Calculated properties

Within LAK on r2SCAN geometries, a Ga atom (bonded to 4 O; 3.75 Å from the defect) at an O vacancy holding one H (charge -1; as H on metal; the missing O was bonded to 2 Ga and 1 Zn; nearest metals Ga at 1.6 Å, Zn at 1.6 Å, Ga at 1.9 Å, Zn at 3.6 Å and Ga at 3.8 Å) in amorphous InGaZnO₄ (remark: such values missed their lab check; a learned potential made the glass; metals trap two of the electrons, and in HSE06 such forms are almost never as stable as charge +1; includes a lasting rearrangement of the glass) is found to have a quadrupole coupling C_Q of ⁷¹Ga of 11.4 MHz.